DFT results

## Sn2Al2AgLiSe8 (space group #44)
SCAN results
remark: doubtful: it includes the strain energy of another functional's geometry
ΔE_mix vs. Imma AgAlSnSe4 and Imma LiAlSnSe4: -0.159 meV per atom